Simulation summary

HfTiSi (space group I4/mmm)
functional: r2SCAN
ρ_calc: 8.252 g/cc
average distance from each atom to its closest neighbor: 2.689 Å
unit-cell parameter a: 3.746 Å
c lattice constant: 14.60 Å
mean distance between the hafnium site and the 5 closest atoms: 2.745 Å

Na2CuAg3Cl6 (space group C2)
functional: PBEsol
ρ_calc: 3.573 g/cc
average distance from each atom to its closest neighbor: 2.453 Å
unit-cell parameter a: 12.57 Å
lattice parameter b: 6.024 Å
c lattice constant: 8.144 Å
lattice angle β of the conventional cell: 103.3 °

Au2Al2SSe3 (space group C2)
functional: HSE06
ρ_calc: 6.252 g/cc
average distance from each atom to its closest neighbor: 2.372 Å
unit-cell parameter a: 12.07 Å
lattice parameter b: 6.008 Å
c lattice constant: 6.037 Å
lattice angle β of the conventional cell: 119.6 °

Ti2AgB2 (space group Cmmm)
functional: r2SCAN
ρ_calc: 6.290 g/cc
average distance from each atom to its closest neighbor: 2.130 Å
unit-cell parameter a: 3.028 Å
lattice parameter b: 11.89 Å
c lattice constant: 3.302 Å
mean distance between the silver site and the 2 closest atoms: 2.548 Å

WVPd4 (space group P4/mmm)
functional: PBEsol
ρ_calc: 12.74 g/cc
average distance from each atom to its closest neighbor: 2.679 Å
unit-cell parameter a: 2.725 Å
c lattice constant: 11.59 Å
mean distance between the vanadium site and the 12 closest atoms: 2.664 Å

VAs4 (space group C2/c)
functional: PBEsol
ρ_calc: 6.193 g/cc
average distance from each atom to its closest neighbor: 2.428 Å
unit-cell parameter a: 5.632 Å
lattice parameter b: 11.59 Å
c lattice constant: 6.129 Å
lattice angle β of the conventional cell: 109.9 °

CdIn2TeSSe2 (space group P1)
functional: r2SCAN
ρ_calc: 5.149 g/cc
average distance from each atom to its closest neighbor: 2.580 Å
unit-cell parameter a: 5.979 Å
lattice parameter b: 6.017 Å
c lattice constant: 7.164 Å
average distance from S to its 3 nearest neighbors: 2.520 Å

RuPd5 (space group P-62m)
functional: r2SCAN
remark: doubtful: two programs disagree under PBEsol
ρ_calc: 11.94 g/cc
average distance from each atom to its closest neighbor: 2.713 Å
unit-cell parameter a: 4.747 Å
mean distance between the ruthenium site and the 12 closest atoms: 2.740 Å

Ga3NSb2 (space group I-4m2)
functional: r2SCAN
ρ_calc: 5.887 g/cc
average distance from each atom to its closest neighbor: 2.368 Å
unit-cell parameter a: 3.965 Å
c lattice constant: 16.74 Å
average distance from the Ga site to the atoms in its nearest-neighbour shell: 2.368 Å

ZrNbCN (space group Pmma)
functional: r2SCAN
ρ_calc: 7.479 g/cc
average distance from each atom to its closest neighbor: 2.250 Å
unit-cell parameter a: 5.426 Å
lattice parameter b: 3.132 Å
c lattice constant: 5.492 Å
mean distance between the zirconium site and the 6 closest atoms: 2.270 Å

TaNb2Mn3Co3Ga3 (space group Imm2)
functional: PBEsol
ρ_calc: 10.03 g/cc
average distance from each atom to its closest neighbor: 2.539 Å
unit-cell parameter a: 4.152 Å
lattice parameter b: 12.46 Å
c lattice constant: 5.872 Å
average distance from Ta to its 8 nearest neighbors: 2.541 Å

Y2H2SeS3 (space group Pm)
functional: HSE06+D3
ρ_calc: 3.274 g/cc
average distance from each atom to its closest neighbor: 2.047 Å
unit-cell parameter a: 5.497 Å
lattice parameter b: 4.055 Å
c lattice constant: 8.078 Å
lattice angle β of the conventional cell: 90.43 °

Sc5Co4Pt (space group P4/mmm)
functional: r2SCAN
ρ_calc: 6.817 g/cc
average distance from each atom to its closest neighbor: 2.723 Å
unit-cell parameter a: 3.181 Å
c lattice constant: 15.78 Å
mean distance between the platinum site and the 8 closest atoms: 2.817 Å

GeMo2SiSb2 (space group P-4m2)
functional: r2SCAN
ρ_calc: 8.297 g/cc
average distance from each atom to its closest neighbor: 2.682 Å
unit-cell parameter a: 3.667 Å
c lattice constant: 7.980 Å
mean distance between the molybdenum site and the 9 closest atoms: 2.768 Å

NaYS2 (space group I41/amd)
functional: r2SCAN
ρ_calc: 3.291 g/cc
average distance from each atom to its closest neighbor: 2.736 Å
unit-cell parameter a: 5.545 Å
c lattice constant: 11.55 Å
mean distance between the sodium site and the 6 closest atoms: 2.870 Å

CdAg3 (space group P-6m2)
functional: r2SCAN
ρ_calc: 10.01 g/cc
average distance from each atom to its closest neighbor: 2.904 Å
unit-cell parameter a: 2.970 Å
c lattice constant: 9.473 Å
mean distance between the cadmium site and the 12 closest atoms: 2.967 Å